When monoclinic FePtNi₄ (No. 12) is calculated with MVS, the DOS near E_F (about ±0.2 eV) is 0.765 states/eV per atom, the spin polarisation in the vicinity of the Fermi level is -65.62 % and the max. atomic spin moment m_s is 3.123 Bohr magnetons.
We ran r²SCAN on cubic MoCo (No. 221) (remark: not the ground state) and found that its DOS near E_F (about ±0.2 eV) is 0.788 states/eV per atom, its average v_F is 5.110 10⁵ m/s, its spin polarisation in the vicinity of the Fermi level is 16.12 %, its Voigt–Reuss–Hill shear modulus is 48.05 GPa, its c11 is 243.6 GPa and its c12 is 235.0 GPa.
We ran HSE on Mo6AlSi (P4/mmm) (on the lattice of Fe6AlSi) (remark: doubtful: it relaxed to a cell whose proportions differ from the given one's by over 8%) and found that its DOS near E_F (about ±0.2 eV) is 0.564 states/eV per atom.
When Zr2SiC (P63/mmc) is calculated with HSE, the DOS near E_F (about ±0.2 eV) is 0.274 states/eV per atom, the Voigt–Reuss–Hill shear modulus is 108.0 GPa, the Hill-averaged Young's modulus is 265.1 GPa, the c11 is 290.3 GPa, the c12 is 80.39 GPa and the c13 is 106.4 GPa.